{"compound": "Sc6Pt5Ga", "space_group": "Cmmm, orthorhombic", "system": "(001) face", "method": "RPBE", "adsorption energy of CO by RPBE [eV]": -0.967}
{"compound": "MgTiN2", "space_group": "R-3m, rhombohedral", "method": "GGA-PBEsol", "electronic permittivity": 11.61, "lowest optical vibration at Γ [cm⁻¹]": 49, "highest vibration at Γ, with the longitudinal shift [cm⁻¹]": 687}
{"compound": "ScNiP", "space_group": "Pnma, orthorhombic", "system": "N interstitial (N_i)", "method": "r²SCAN", "binding energy of one added N atom [eV]": -0.77, "volume that one added N atom takes up [Å³]": 9.1, "change of the cell's net moment with one N atom added [μB]": 0.00}
{"compound": "Cs16Hg7SnI8Br24", "space_group": "Cm, monoclinic", "method": "HSE", "formation energy [eV/atom]": -1.36}
{"compound": "CuInW2O8", "space_group": "C2/c, monoclinic", "method": "HSE06 with spin-orbit coupling where it matters, over all directions", "mean electron effective mass [m_e]": 2.01}
{"compound": "YFe2B2", "space_group": "I4/mmm, tetragonal", "system": "(001) face", "method": "RPBE", "remark": "on (001), next to B, Fe and Y", "barrier to splitting adsorbed N2 in RPBE [eV]": 1.43, "barrier to splitting gaseous N2 in RPBE [eV]": 1.02, "energy of N2's fragments side by side in RPBE [eV]": -1.23, "transition-state energy for splitting N2 in RPBE [eV]": 1.024}
{"compound": "orthorhombic Ba2SiO4", "space_group": "Pnma, orthorhombic", "method": "a calculation of effective masses (r2SCAN on HSE06's structure, without spin-orbit coupling)", "density-of-states mass of the electrons [mₑ]": 0.77, "density-of-states mass of the holes [mₑ]": 9.18, "mean hole mass [mₑ]": 3.89, "electrons' least distance to the next band, among the states near their edge [eV]": 0.16, "electron mass in the lightest direction [mₑ]": 0.63, "electron mass in the heaviest direction [mₑ]": 1.08}
{"compound": "chalcopyrite ZnGeSb2", "system": "Ni interstitial (Ni_i)", "method": "the study of a defect (r2SCAN, against HSE06's band edges)", "defect's formation energy in mid-gap, under the growth that favours it [eV]": 1.66, "interstitial's formation energy in mid-gap, from its element [eV]": 1.13}